Compound	Symmetry	Case	Functional	Remark	Result
reaction Ru(dmbd)(CO)* → Ru(dmbd)* + CO* on Ru(10-11)	-	dmbd: 2,3-dimethylbutadiene	harmonic transition-state theory on r2SCAN+rVV10//rev-vdW-DF2	the same calculation in rev-vdW-DF2 missed its lab check on barriers	log10 of the rate constant of the forward reaction in s⁻¹ at 200 °C 8.3; log10 of the rate constant of the forward reaction in s⁻¹ at 300 °C 9.2; log10 of the rate constant of the forward reaction in s⁻¹ at 400 °C 9.9; log10 of the reverse rate constant in s⁻¹ at 300 °C, per site at unit coverages 10.0
the gas-phase reaction GeMe2(OMe)2 → GeMe2(OMe) + OMe	-	-	a collision-limit estimate on CCSD(T)//PBE0-D3(BJ)	not checked against measurements	upper limit of log10 k∞ (k∞ in s⁻¹) at 200 °C -25.2; upper limit of log10 k∞ (k∞ in s⁻¹) at 300 °C -17.4; upper limit of log10 k∞ (k∞ in s⁻¹) at 400 °C -11.9
amorphous Ga-Zn oxide (Ga:Zn = 5:1)	-	Ga atom (bonded to 5 O; 3.87 Å from the defect) at an O vacancy holding one H (charge +1; as H on metal; the missing O was bonded to 2 Ga and 1 Zn; nearest metals Ga at 1.9 Å, Ga at 2.0 Å, Ga at 3.2 Å, Ga at 3.3 Å and Zn at 3.5 Å)	r²SCAN	such values missed their lab check; a learned potential made the glass	C_Q(⁷¹Ga) 7.7 MHz; EFG asymmetry parameter η 0.87
low-density amorphous InGaZnO$_{4}$ (5.24 g/cm³)	-	O atom (bonded to 2 In, 1 Ga and 1 Zn; 2.96 Å from the defect) at an O vacancy holding one H (charge -1; as H on metal; the missing O was bonded to 2 Ga and 1 Zn; nearest metals Zn at 1.5 Å, Ga at 1.7 Å, Ga at 2.1 Å, In at 3.3 Å and In at 3.8 Å)	r²SCAN	such values missed their lab check; a learned potential made the glass; metals trap two of the electrons, and in HSE06 such forms are almost never as stable as charge +1	C_Q (e²qQ/h) of ¹⁷O 1.68 MHz; EFG asymmetry parameter η 0.67
clean GaAs(001)-β2(2×4)	-	reaction 2 P (top layer) → P2(g) + a dimer vacancy (desorption of a group V dimer) at the two atoms of one dimer (bare P and bare P), the dimer is a top one, 2.55 nm² cell	r2SCAN+rVV10	not checked against measurements; a lower path may exist; no saddle was found	forward reaction barrier, E$_{a}$,fwd 3.21 eV
aqueous-phase oxidation of Si(SiH$_{3}$)$_{2}$(OH)-SiH$_{3}$ (a model cluster for silicon) by HO$_{2}$⁻ at the Si-Si bond	-	1 further explicit water, etchant at 1 mol/L, multistep oxidation	r2SCAN-D4/SMD//B3LYP-D4	this method missed its lab check; the change with temperature is unreliable; with so few waters the separated reactants lie too high, so the etchant seems too reactive	lg(k/s⁻¹) per bond from Eyring theory at 80 °C and c(etchant) = 1 mol/L 8.1
β-Si$_{3}$N$_{4}$	P6$_{3}$/m	platinum-on-silicon substitution (Pt$_{Si}$), overall spin moment 0 μB when the defect charge is 0, 1 μB when it is -1	r²SCAN	this method missed its lab check	(0/−) defect level above the top of the valence band 1.58 eV; (0/−) defect level below the bottom of the conduction band 3.41 eV
amorphous In-Ga-Zn oxide (In:Ga:Zn = 1:1:4)	-	O atom (neighbours Zn at 1.92 Å (which has 4 O), Zn at 1.97 Å (4 O), Zn at 1.98 Å (4 O), Zn at 1.99 Å (4 O)), defect-free, quenched sample 2	r2SCAN ΔSCF	not checked against measurements; a learned potential made the glass	O 1s core-level binding energy shift relative to the O average in the defect-free film 0.06 eV
O vacancy with added 2 F near the interface of SiO2 on the polar faces of GaN	-	Ga-face (0001) GaN/a-SiO$_{2}$ interface 1, 0.7 Å into the SiO$_{2}$	HSE06	one site in one model; not checked against measurements	ΔE$_{rxn}$ for passivation at E$_{F}$ = (E$_{C}$ + E$_{V}$)/2 of GaN (molecular F$_{2}$ reservoir, negative = exothermic) -8.85 eV; passivation reaction energy (negative if exothermic) from 2 HF, releasing H2 (Fermi level at mid-gap of GaN) -3.04 eV
zinc-blende AlSb	-	oxygen-on-antimony substitution (O$_{Sb}$), q = -1, O relaxed off-site, no electron–phonon scattering, defect density 1e20 cm⁻³	r2SCAN + T-matrix and Boltzmann transport	this method missed its lab check on dopants that give free carriers	lattice thermal conductivity at 300 K with defect scattering from the mass difference only 32.3 W/m-K
Al$_{2}$O$_{3}$/InAs(001) stack (In-terminated substrate)	-	model's 64 O atoms bonded to three Al in the amorphous Al2O3 in a stack	PBEsol on HSE06 geometries	atoms' shifts narrowly missed their lab check; one small model of the interface	avg. initial-state O 1s CLS vs. mean BE in the a-Al$_{2}$O$_{3}$ interior 0.07 eV; lowest value of the initial-state O 1s core-level shift (CLS) with the mean line inside the a-Al$_{2}$O$_{3}$ layer taken as zero -1.05 eV; highest initial-state O 1s CLS from the average line in the interior of the amorphous Al$_{2}$O$_{3}$ 0.94 eV
an O vacancy with added 2 F near the interface of amorphous Al2O3 on amorphous InGaZn4O7	-	5.2 Å into the amorphous Al2O3 from interface 1	HSE06	one site in one model	integrated spin density in charge state 0 0.00 Bohr magnetons